First-principles data

Hf3Se4 (space group C2/m), (110) surface, 13.7 Å film / HISS (remark: doubtful: it includes the strain energy of another functional's geometry) / E_surf: 0.78 J/m2
Au3Ag5 (space group I-4m2), (100) surface, 8.1 Å film / SevenNet-0 (machine-learned potential) / E_surf: 0.86 J/m2
RuAl₈ (space group No. 139), (110) face, thickness t = 11.9 Å / DFT-HSE06 (remark: doubtful: it includes the strain energy of another functional's geometry) / E_surf: 1.14 J/m2
ZrCu2Sn (space group P63/mmc), (10-10) surface, 3.7 Å film / DFT-r2SCAN / E_surf: 1.80 J/m2
AuAl (space group No. 193), (0001) face, thickness t = 9.5 Å / DFT (LDA) (remark: doubtful: it includes the strain energy of another functional's geometry) / E_surf: 1.16 J/m2
Rb2MgCdF6 (space group Fm-3m), (110) surface, 11.9 Å film / DFT-PBEsol / E_surf: 0.80 J/m2
Hf₄NiAl (space group No. 124), (101) face, thickness t = 6.1 Å / DFT (LDA) (remark: doubtful: it includes the strain energy of another functional's geometry) / E_surf: 2.26 J/m2
Ti₃AuAl₂ (space group No. 65), (100) face, thickness t = 7.8 Å / SCAN+rVV10 (remark: doubtful: it includes the strain energy of another functional's geometry) / E_surf: 2.06 J/m2
BaInAs (space group No. 62), (100) face, thickness t = 7.8 Å / DFT-PBEsol / E_surf: 0.75 J/m2
Mg₂Pd₄AuBi (space group No. 166), (112̄0) face, thickness t = 6.8 Å / DFT-r2SCAN / E_surf: 0.96 J/m2
TaNb3Mo (space group P-1), (100) surface, 10.3 Å film / MACE-MPA-0 (machine-learned potential) / E_surf: 2.44 J/m2
Nb₃Ga₂C (space group No. 213), (001) face, thickness t = 7.0 Å / DFT-HSE06 (remark: doubtful: it includes the strain energy of another functional's geometry) / E_surf: 2.68 J/m2
Cd₅ZnS₂Se₄ (space group No. 157), (101̄0) face, thickness t = 18.9 Å / Stillinger-Weber (force field) / E_surf: 0.85 J/m2
Ti₂TaIr (space group No. 123), (110) face, thickness t = 4.4 Å / DFT-r2SCAN / E_surf: 2.20 J/m2
Ba₂Cu₆P₃ (space group No. 189), (101̄0) face, thickness t = 6.7 Å / DFT-PBEsol / E_surf: 0.63 J/m2
TiPtAu (space group No. 129), (110) face, thickness t = 9.5 Å / r2SCAN+rVV10 / E_surf: 1.85 J/m2
ordered Hg₀.₂Zn₀.₈Te (space group No. 44), (100) face, thickness t = 8.7 Å / r2SCAN+rVV10 / E_surf: 0.39 J/m2
RbLiPdF6 (space group P312), (11-20) surface, 7.9 Å film / r2SCAN+D3(BJ)-ATM / E_surf: 0.98 J/m2
Sr₃SeTe₂ (space group No. 71), (001) face, thickness t = 6.9 Å / DFT-r2SCAN / E_surf: 0.65 J/m2
ZrGe (space group Pnma), (110) surface, 6.8 Å film / HISS+SOC (remark: doubtful: it includes the strain energy of another functional's geometry) / E_surf: 1.64 J/m2
FeCoPt₂ (space group No. 8), (010) face, thickness t = 8.0 Å / DFT-PBEsol / E_surf: 2.44 J/m2
Ti5Ge (space group Cmmm), (010) surface, 12.7 Å film / LDA+SOC / E_surf: 2.19 J/m2
ordered Cd₀.₈Zn₀.₂S (space group No. 44), (100) face, thickness t = 8.1 Å / PBEsol+D3(BJ) (remark: doubtful: it includes the strain energy of another functional's geometry) / E_surf: 0.72 J/m2
Au₂Sb (space group No. 194), (112̄0) face, thickness t = 6.2 Å / PET-OMAD-S (machine-learned potential) / E_surf: 0.88 J/m2